Bi1 Mg4 Pd1(001) surface (#15), 5.3 Å slab by hybrid DFT (HSE06) (remark: doubtful: it includes the strain energy of another functional's geometry) → specific surface energy 0.74 J m-2
Ag4 In2 Zn1(100) surface (#12), 11.9 Å slab by r2SCAN+SOC (remark: doubtful: it includes the strain energy of another functional's geometry) → specific surface energy 0.78 J m-2
Ir5 Pt1(101) surface (#123), 10.6 Å slab by PET-MAD-S 1.6 (machine-learned potential) → specific surface energy 2.58 J m-2
As1 Cl1 Sr2(112̄0) surface (#166), 8.9 Å slab by r2SCAN+SOC (remark: doubtful: it includes the strain energy of another functional's geometry) → specific surface energy 0.71 J m-2
Co2 Ru1 Sc3 Sn3(101̄0) surface (#189), 6.4 Å slab by vdW-DF2 (remark: doubtful: it includes the strain energy of another functional's geometry) → specific surface energy 1.13 J m-2
Al1 Rh1 Ru1 Ti1(110) surface (#216), 6.4 Å slab by DFT (r2SCAN) → specific surface energy 2.63 J m-2
Bi1 Br1 Sr4 Te2(100) surface (#139), 6.6 Å slab by DFT (r2SCAN) → specific surface energy 0.33 J m-2
Au4 Nb1(110) surface (#87), 9.0 Å slab by MACE-MPA-0 (machine-learned potential) → specific surface energy 1.02 J m-2
Au2 Sn2 Sr3(001) surface (#12), 15.1 Å slab by DFT (PBEsol) → specific surface energy 0.73 J m-2
half-Heusler CaAuBi(110) surface, 14.5 Å slab by DFT (r2SCAN) → specific surface energy 0.70 J m-2
Se1 Te1 Tl1 Y1(112̄0) surface (#187), 8.4 Å slab by HSEsol (remark: doubtful: it includes the strain energy of another functional's geometry) → specific surface energy 0.52 J m-2
Hg2Zn3S4Se (Cm), (010) surface, 3.9 Å film by BEEF-vdW (remark: doubtful: it includes the strain energy of another functional's geometry) → specific surface energy 0.26 J m-2